DFT results

DFT-r2SCAN predicts that MgBeSi2P4 [I-4] has a first-step O2 uptake by mass of 7.5 %. r2SCAN+rVV10 gives Y2SiSe [Cmcm] a first-step O2 uptake by mass of 2.8 %.